magnesium aluminium oxide spinel [Fd-3m, No. 227], -0.75% [111] uniaxial strain; DFT (PBEsol); median optical transition energy: 12.53 eV; elastic strain energy: 0.642 meV atom⁻¹; applied uniaxial stress (σ > 0 for tension): -2.582 GPa
CsInBiH [P3m1, No. 156], (0001)-plane biaxial strain: -2%; sX-LDA; median optical transition energy: 2.660 eV
SrCu2GeS4 [I-42m]; DFT (r2SCAN); median optical transition energy: 5.609 eV
orthorhombic perovskite cadmium metatitanate [Pnma, No. 62]; hybrid DFT (HSE06); median optical transition energy: 6.944 eV
CdSnO3 [R-3c], -2% biaxial strain in the (0001) plane; DFT (r2SCAN); median optical transition energy: 9.054 eV; elastic strain energy: 12.27 meV atom⁻¹; average in-plane stress (tensile positive): -7.820 GPa
Cs6BiSbS6 [R3m, No. 160]; DFT (r2SCAN); median optical transition energy: 6.264 eV
BIT [I4/mmm, No. 139]; TASK; median optical transition energy: 6.891 eV
Rb2Na2Cu2SbP [Pm, No. 6]; DFT (PBEsol); median optical transition energy: 2.971 eV
Pb2ZrSnO6 [P4/mmm, No. 123]; G0W0+BSE; median optical transition energy: 5.650 eV
2H-YCuO2 [P6_3/mmc, No. 194]; DFT (PBEsol); median optical transition energy: 6.099 eV
PbTiS3 [Pm-3m, No. 221]; TASK; median optical transition energy: 2.446 eV
B2 strontium monotelluride, under 2 GPa pressure; DFT-LDA; median optical transition energy: 4.103 eV